First-principles data

formula	symmetry	case	functional	remark	result	observed
Ta2WRu	P4/mmm, #123	-	PBEsol	doubtful	average Fermi velocity 3.567 10⁵ m/s	-
L12 Ni3Ge	Pm-3m, #221	ε_[111] = +1.6%, uniaxial	PBEsol	-	average Fermi velocity 1.626 10⁵ m/s; free-carrier plasma energy averaged over all directions 1.743 eV; intraband plasma frequency ω_p (E ∥ ab) 1.757 eV; unscreened plasma frequency along c 1.713 eV; product of resistivity and electron mean free path, averaged over directions 26.03 10⁻¹⁶ Ω m²; ρ_0λ within the basal plane 25.46 10⁻¹⁶ Ω m²	-
B2 IrAl	Pm-3m	at 2 GPa	PBEsol	-	average Fermi velocity 3.994 10⁵ m/s; free-carrier plasma energy averaged over all directions 4.358 eV; product of resistivity and electron mean free path, averaged over directions 23.35 10⁻¹⁶ Ω m²	-
tetragonal hafnium(II) hydride	-	-	LAK	doubtful	average Fermi velocity 4.823 10⁵ m/s	-
hcp elemental cadmium	P63/mmc, #194	-	RPBE	doubtful	average Fermi velocity 12.22 10⁵ m/s	-
VFe2In	Fm-3m, #225	cell parameters taken from VFe2Al	LDA	-	average Fermi velocity 1.947 10⁵ m/s; max. atomic spin moment m_s 0.000 μB	-
3C-metallic silver	-	+1.5% (001) biaxial strain, out-of-plane dimension fixed	r2SCAN	-	average Fermi velocity 14.54 10⁵ m/s; free-carrier plasma energy averaged over all directions 9.215 eV; intraband plasma frequency ω_p (E ∥ ab) 9.213 eV; unscreened plasma frequency along c 9.218 eV; product of resistivity and electron mean free path, averaged over directions 8.645 10⁻¹⁶ Ω m²; ρ_0λ within the basal plane 8.644 10⁻¹⁶ Ω m²	unstrained Ag (Fm-3m): plasma energy = 9 eV, plasma energy = 9 eV (approximate, Drude plasma energy), plasma energy = 9.2 eV (Drude fit with constant interband permittivity)
platinum monobismuthide	P63/mmc, #194	cell parameters taken from PtSn	PBEsol	doubtful	average Fermi velocity 8.848 10⁵ m/s	-
titanium monosulphide	P-6m2, #187	-	PBEsol	-	average Fermi velocity 2.513 10⁵ m/s	-
B2 PdCu	Pm-3m	-2% uniaxial strain along [110]	PBEsol	-	average Fermi velocity 3.646 10⁵ m/s; free-carrier plasma energy averaged over all directions 5.896 eV; product of resistivity and electron mean free path, averaged over directions 8.944 10⁻¹⁶ Ω m²; strain energy per atom 2.052 meV per atom; uniaxial stress (tension positive) -2.202 GPa	-
α′-Ag3In	-	-	LAK	-	average Fermi velocity 12.23 10⁵ m/s	-
NbRuPtTi	P4mm	-	PBE	-	average Fermi velocity 3.513 10⁵ m/s	-